Calculated properties

Br4Cs2I2Th (#139) | r²SCAN+SOC (remark: doubtful: it includes the strain energy of another functional's geometry) | ΔE_mix vs. Fm-3m Cs2ThI6 and Fm-3m Cs2ThBr6: 3.780 meV/atom